r2SCAN+rVV10 predicts that a-B<sub>0.3</sub>Si<sub>0.26</sub>Mg<sub>0.24</sub>P<sub>0.2</sub>O<sub>1.71</sub> (remark: a learned potential made the glass) has a ρ of 2.338 g/cc, a Young modulus of 56.288 GPa, an average cation coordination of 3.935, a mean nearest-neighbour bond distance of 1.667 Å and a formation energy per atom of -2.719 eV/atom.
r2SCAN+rVV10 predicts that a-Hf<sub>0.85</sub>Si<sub>0.1</sub>Al<sub>0.05</sub>O<sub>1.975</sub> (remark: a learned potential made the glass) has a ρ of 8.57 g/cc.
r2SCAN+rVV10 predicts that amorphous In58Sn28Mg14 oxide (remark: a learned potential made the glass) has a ρ of 6.470 g/cc, a Young modulus of 111.859 GPa, an average cation coordination of 5.621, a mean nearest-neighbour bond distance of 2.121 Å and a formation energy per atom of -1.904 eV/atom.
r2SCAN+rVV10 gives a-Si<sub>0.51</sub>La<sub>0.36</sub>Al<sub>0.13</sub>O<sub>1.755</sub> (remark: a learned potential made the glass) a ρ of 4.09 g/cc.
a learned potential gives a-SiLaTiO<sub>x</sub>N<sub>y</sub> (Si:La:Ti = 49:42:9, O:N = 64:36) a ρ of 4.624 g/cc, an atom density of 70.369 atoms/nm³ and a mean coordination of the cations of 5.448.
r2SCAN+rVV10 predicts that a-Bi<sub>0.58</sub>Hf<sub>0.24</sub>Ta<sub>0.18</sub>O<sub>1.8</sub> (remark: a learned potential made the glass) has a ρ of 8.689 g/cc, a Young modulus of 66.631 GPa, an average cation coordination of 5.716, a mean nearest-neighbour bond distance of 2.200 Å and a formation energy per atom of -2.327 eV/atom.
r²SCAN gives Fe<sub>0.77</sub>Co<sub>0.1</sub>B<sub>0.13</sub> metallic glass (remark: a learned potential made the glass) a ρ of 7.554 g/cc, a mean coordination number ⟨r⟩ of 12.425, a mean nearest-neighbour bond distance of 2.511 Å and a formation energy per atom of 0.060 eV/atom.
r2SCAN+rVV10 gives amorphous Ge6Te83Se11 (remark: a learned potential made the glass) a ρ of 5.549 g/cc, a Young modulus of 19.594 GPa, a mean coordination number ⟨r⟩ of 2.353, a mean nearest-neighbour bond distance of 2.762 Å and a formation energy per atom of 0.084 eV/atom.